1. MgThBr6 [P-31m]: DD-r2SCANH calculated energy gap 6.1 eV
2. cubic CoSbTe [P2₁3]: HSE06 calculated energy gap 0.9 eV
3. rhombohedral LaCoH₆ [R3̄m], -1.5% biaxial strain in (0001), no Poisson relaxation: HSE06 calculated minimum direct band gap 3.384 eV
4. TaNi5 [F-43m]: rMS-RPBEl near-Fermi-level density of states (DOS, window half-width ≈ 0.2 eV) 0.705 states/eV per atom